According to DFT-HSE06, Bi2O2Te (space group I4/mmm) (+3% uniaxial strain along [001], other dimensions held) has a strain energy of 5.952 meV/atom and a uniaxial stress (tension positive) of 3.049 GPa.
At the DFT-r2SCAN level, ZrTiSi (space group I4/mmm) (+2.4% biaxial strain in the (001) plane) shows a volume per atom of 18.2 A^3/atom.
At the PBEsol0 level, ordered Ca2SiSe3.5S0.5 (space group Pm) shows a calculated bandgap of 3.99 eV.
At the DFT-PBEsol level, TiZrCN (space group R3m) shows a bulk resistivity at room temperature of 14.1 μΩ·cm.
At the DFT-PBEsol level, TaP (space group I41md) shows a volume per atom of 15.4 A^3/atom.
According to GLLB-SC, ordered Mg0.75Zn0.25Se0.25Te0.75 (space group Cm) (+0.75% biaxial strain in the (100) plane) has a calculated lowest direct band-gap energy E_dir of 2.983 eV.
According to PBE0, FeAsTe (space group P21/c) has a volume per atom of 17.6 A^3/atom.
According to PET-MAD-S 1.6 (machine-learned potential), ordered Sn0.25Si0.75 (space group P-4m2) (-3% uniaxial strain along [100]) has a volume per atom of 23.1 A^3/atom.